Relaxed structures from a DFT study of the reaction IrCl(CO)3* → Ir(CO)3* + Cl* on Ir(111) precovered with 21.3 B per nm²

They can include metastable forms and reference structures, such as a clean host or a free molecule. Learned potentials proposed many of the starting structures, and made any amorphous part.

A slab (B22Ir96), relaxed in rev-vdW-DF2 with the first 64 atoms held:
118
Lattice="10.9144 0 0 -5.4572 9.4522 0 0 0 30" pbc="T T F"
Ir 1.364 0.788 6
Ir 4.093 0.788 6
Ir 6.822 0.788 6
Ir 9.55 0.788 6
Ir 0 3.151 6
Ir 2.729 3.151 6
Ir 5.457 3.151 6
Ir 8.186 3.151 6
Ir -1.364 5.514 6
Ir 1.364 5.514 6
Ir 4.093 5.514 6
Ir 6.822 5.514 6
Ir -2.729 7.877 6
Ir 0 7.877 6
Ir 2.729 7.877 6
Ir 5.457 7.877 6
Ir 0 0 8.228
Ir 2.729 0 8.228
Ir 5.457 0 8.228
Ir 8.186 0 8.228
Ir -1.364 2.363 8.228
Ir 1.364 2.363 8.228
Ir 4.093 2.363 8.228
Ir 6.822 2.363 8.228
Ir -2.729 4.726 8.228
Ir 0 4.726 8.228
Ir 2.729 4.726 8.228
Ir 5.457 4.726 8.228
Ir -4.093 7.089 8.228
Ir -1.364 7.089 8.228
Ir 1.364 7.089 8.228
Ir 4.093 7.089 8.228
Ir 0 1.575 10.456
Ir 2.729 1.575 10.456
Ir 5.457 1.575 10.456
Ir 8.186 1.575 10.456
Ir -1.364 3.938 10.456
Ir 1.364 3.938 10.456
Ir 4.093 3.938 10.456
Ir 6.822 3.938 10.456
Ir -2.729 6.301 10.456
Ir 0 6.301 10.456
Ir 2.729 6.301 10.456
Ir 5.457 6.301 10.456
Ir -4.093 8.665 10.456
Ir -1.364 8.665 10.456
Ir 1.364 8.665 10.456
Ir 4.093 8.665 10.456
Ir 1.364 0.788 12.684
Ir 4.093 0.788 12.684
Ir 6.822 0.788 12.684
Ir 9.55 0.788 12.684
Ir 0 3.151 12.684
Ir 2.729 3.151 12.684
Ir 5.457 3.151 12.684
Ir 8.186 3.151 12.684
Ir -1.364 5.514 12.684
Ir 1.364 5.514 12.684
Ir 4.093 5.514 12.684
Ir 6.822 5.514 12.684
Ir -2.729 7.877 12.684
Ir 0 7.877 12.684
Ir 2.729 7.877 12.684
Ir 5.457 7.877 12.684
Ir 2.73 0.013 14.86
Ir 5.461 0 14.896
Ir -1.344 2.374 14.891
Ir 1.37 2.38 14.898
Ir 4.099 2.361 14.915
Ir 6.822 2.37 14.909
Ir -0.003 4.742 14.863
Ir 2.728 4.712 14.932
Ir 5.457 4.74 14.87
Ir 8.179 4.723 14.927
Ir -1.385 7.067 14.911
Ir 1.364 7.092 14.917
Ir 6.818 7.06 14.867
Ir 2.729 9.446 14.934
Ir 5.451 9.45 14.895
Ir 4.077 7.076 14.969
B 8.23 3.593 16.626
Ir 0.086 1.507 17.111
Ir -0.077 6.288 17.123
Ir -1.382 8.645 17.073
Ir -4.041 8.671 17.061
Ir 5.482 1.498 17.152
Ir 1.187 3.894 17.159
Ir 4.377 3.871 17.15
Ir -2.763 6.249 17.208
Ir 5.462 6.358 17.178
Ir 1.391 8.613 17.247
Ir 8.245 1.541 17.251
Ir 2.789 1.627 17.32
Ir 2.813 6.22 17.287
Ir 4.135 8.64 17.251
Ir -1.271 3.748 18.312
B 2.743 3.39 18.41
Ir 6.912 3.681 18.391
B 1.309 6.771 18.663
B -4.147 7.403 18.733
B 9.795 1.791 18.817
B 10.682 0.269 18.949
B 6.789 1.695 18.893
B 5.206 4.919 18.87
B 1.968 4.964 18.921
B -2.53 9.416 18.856
B 5.758 0.349 18.96
B 3.617 4.826 18.993
B 0.317 5.157 19.002
B 6.694 5.786 18.981
B 8.931 0.275 19.053
B -0.969 8.66 19.211
B -2.683 5.08 19.276
B -0.379 6.988 19.291
B -4.163 9.061 19.255
B 7.359 0.035 19.539
B 0.78 8.249 19.488
B -1.194 5.547 19.616
